First-principles data

PBEsol gives the (110) surface of TiNbMoAl (P4mm) (4.6 Å film) a work function Φ of 4.77 eV.

r²SCAN predicts that the (11-20) surface plane of BaLa3 (R-3m) (11.2 Å film) has a work function Φ of 2.52 eV.

PBEsol predicts that a (11-20)-oriented slab of MgHfAs2 (about 8 Å thick (on the ordered crystal's own axes), with P for the outermost As) has a work function Φ of 4.29 eV.

HSE06 predicts that the (100) surface plane of Nb4Pt (Fmmm) (3.4 Å film) has a work function Φ of 3.70 eV.

HSE06 predicts that the (11-20) surface plane of SrPdP (P6_3/mmc) (6.1 Å film) has a work function Φ of 3.07 eV.

HSE06 gives the (110) surface plane of TiNb2Mo (Fm-3m) (9.1 Å film) a work function Φ of 4.52 eV.

PBEsol gives the (101) surface plane of PdZnIn4 (P4/mmm) (14.8 Å film) a work function Φ of 4.10 eV.

PBEsol gives the (10-11) surface plane of Au2AgZn4 (R-3m) (7.4 Å film) a work function Φ of 4.38 eV.